Simulation summary

* monoclinic HfO2 (space group P21/c), Ba on Hf's site next to N on O's site: HSE06 metastable transition level above valence band (+2/+1) 2.03 eV, metastable transition level below conduction band (+2/+1) 3.66 eV, metastable transition level above valence band (-1/-2) 3.49 eV, metastable transition level below conduction band (-1/-2) 2.20 eV, metastable transition level above valence band (-2/-3) 2.80 eV, metastable transition level below conduction band (-2/-3) 2.88 eV
* wurtzite AlN, B–B complex (BAl–BAl): r2SCAN metastable transition level above valence band (0/-1) 4.85 eV
* HfZrO4 (space group Pc), Si on Hf's site next to interstitial O, an ordered alloy: r2SCAN (remark: some electrons of Si_Hf–O_i(-4) may be the host's own; Si_Hf–O_i(-4) may not be converged) metastable transition level above valence band (-3/-4) 4.27 eV
* theta-Al2O3 (space group C2/m, No. 12), F–F complex (FO–FO): HSE06 metastable transition level above valence band (+2/+1) 5.78 eV, metastable transition level below conduction band (+2/+1) 0.79 eV, metastable transition level above valence band (+1/0) 4.82 eV, metastable transition level below conduction band (+1/0) 1.75 eV
* monoclinic ZrO2 (space group P21/c), Cl on O's site: HSE06 (remark: the host may rearrange around Cl_O(+3)) metastable transition level above valence band (+3/+2) 0.73 eV, metastable transition level below conduction band (+3/+2) 4.48 eV
* wurtzite GaN (space group P63mc), Ge on Ga's site next to interstitial H: HSE06 metastable transition level above valence band (+2/+1) 2.94 eV, metastable transition level below conduction band (+2/+1) 0.25 eV, metastable transition level above valence band (+1/0) 1.57 eV, metastable transition level below conduction band (+1/0) 1.63 eV
* beta-Ga2O3, F–C complex (FO–CO): HSE06 (remark: C_O–F_O(+5) may not be converged) metastable transition level above valence band (+5/+4) 1.97 eV, metastable transition level below conduction band (+5/+4) 2.21 eV
* alpha-quartz SiO2 (space group P3221), C on O's site next to interstitial Cu: HSE06 (remark: the host may rearrange around C_O–Cu_i(-3); C_O–Cu_i(-3) may not be converged) metastable transition level above valence band (-2/-3) 6.80 eV, metastable transition level below conduction band (-2/-3) 0.98 eV